r2SCAN+SOC run on (10-10) tantalum monoarsenide surface [P6_3/mmc], film 8.7 angstroms in thickness finished: near-Fermi-level density of states (DOS, window half-width ≈ 0.2 eV) = 0.570 states/eV per atom
hybrid DFT (HSE06) run on Sc3MgO [Pm-3m], neutral magnesium on the scandium site, relative to the pure elements, supercell of 40 atoms (remark: doubtful: it includes the strain energy of another functional's geometry) finished: energy of formation = 0.9 eV
DFT (r2SCAN) run on Ti5Si [Cmmm] finished: near-Fermi-level density of states (DOS, window half-width ≈ 0.4 eV) = 1.149 states/eV per atom
DFT (r2SCAN) run on CaSrGe2N2 [P2_1/m] finished: near-Fermi-level density of states (DOS, window half-width ≈ 0.4 eV) = 0.178 states/eV per atom